{"compound": "amorphous phase of InGaZnO4 (3 K/ps quench)", "system": "O atom (bonded to 2 In and 2 Zn; 2.81 Å from the defect) at an O vacancy holding one H (charge -1; as H on metal; the missing O was bonded to 2 In and 1 Zn; nearest metals In at 1.8 Å, In at 1.8 Å, Zn at 2.0 Å, Ga at 3.0 Å and Ga at 3.4 Å)", "method": "HSE06 on r2SCAN geometries", "remark": "such values missed their lab check; a learned potential made the glass; metals trap two of the electrons, and in HSE06 such forms are almost never as stable as charge +1", "quadrupole coupling C_Q of ¹⁷O [MHz]": 1.93}
{"compound": "sulfur–strontium neutral-atom pair in isolation", "system": "lowest-energy state found, zero impact parameter, as a function of c.m. collision energy", "method": "scalar-relativistic LDA", "remark": "not checked against measurements", "distance of closest approach (at 1000 eV) [Å]": 0.528, "distance of closest approach (at 3000 eV) [Å]": 0.3531}